[G₀W₀@r2SCAN] ordered Sc₁.₅In₀.₅N in P6₃/mmc, hexagonal: hot-electron lifetime at 2 eV (G0W0) = 5.1 fs, inelastic mean free path (IMFP) of 2 eV electrons from G₀W₀ = 1.7 nm, inelastic mean free path (IMFP) of 5 eV electrons from G₀W₀ = 0.3 nm, G0W0 quasiparticle lifetime of holes 2 eV below the Fermi level = 4.6 fs, G0W0 hole inelastic mean free path at 2 eV = 2.2 nm
[G₀W₀@r2SCAN] Sc₃SeS₃ in I4₁32, cubic, start: r²SCAN: hot-electron lifetime at 2 eV (G0W0) = 1.3 fs, inelastic mean free path (IMFP) of 2 eV electrons from G₀W₀ = 0.1 nm, inelastic mean free path (IMFP) of 5 eV electrons from G₀W₀ = 0.9 nm